Simulation summary

With DFT (PBEsol), we obtain for Fe2CoIr6 (P-31m) an energy of mixing from FeIr2 and CoIr2 in the P-3m1 structure of -6.844 meV/atom, a Poisson's ratio (Hill average) of 0.243, a longitudinal speed of sound in a polycrystal of 5.537 km/s, a transverse speed of sound in a polycrystal of 3.226 km/s and an elastic Debye temperature of 451.6 K.